r²SCAN predicts that Mn2Fe3Ga3 in Cmmm, orthorhombic has a max. atomic moment of 3.05 μB, a magnetization of 1.48 T, an absolute DOS spin polarization at EF of 16 % and a ferromagnetic stabilization energy relative to the lowest competing magnetic order of 47 meV per magnetic atom.
Boltzmann equation in PET-MAD, on a structure that the potential relaxed and DFT didn't predicts that Mg3N2 in C2/m, monoclinic (temperature: 300) has an average phonon thermal conductivity at room temperature from Boltzmann transport with an ML potential of 5.83 W m⁻¹ K⁻¹, a BTE-calculated κ_latt in the direction of easiest heat flow at room temperature (ML interatomic potential) of 6.33 W m⁻¹ K⁻¹, a MLIP-BTE phonon thermal conductivity at room temperature, minimised over all directions of 5.22 W m⁻¹ K⁻¹, a ratio of maximum to minimum directional lattice thermal conductivity at room temperature from the Boltzmann transport equation with a machine learning interatomic potential of 1.21, a direction-averaged LTC in the isotopically pure limit at room temperature (MLP-based phonon BTE) of 5.90 W m⁻¹ K⁻¹ and an average phonon broadening relative to mode frequency at room temperature from the BTE with a machine-learning force field of 2.66 %.
full matrix elements in PBEsol, on HSE06's bands predicts that As4S3 in P21/m (carriers: holes) has a hole mobility μh (full matrix elements) of 11 cm2/V·s.
Boltzmann transport at a constant relaxation time (r2SCAN's bands fitted to HSE06's, with spin-orbit coupling) gives La4Si3 in I-43d, cubic (temperature: 600, bands: hse06, doping: 19) a CRTA Seebeck coefficient α at 600 K for 10¹⁹ cm⁻³ electron doping of 0.0 μV K⁻¹, a m*_cond (10¹⁹ electrons/cm³, 600 K) of 0.46 m_0, a Nv*K* (n-type, 10¹⁹ cm⁻³, 600 K) of 2.8, a thermopower at 600 K for 10¹⁹ cm⁻³ hole doping within the constant scattering time approximation of 22 μV K⁻¹, a conductivity mass of holes (p = 10¹⁹ cm⁻³, T = 600 K) of 0.19 m_0 and a Nv*K* for 10¹⁹ holes/cm³ at T = 600 K of 1.8.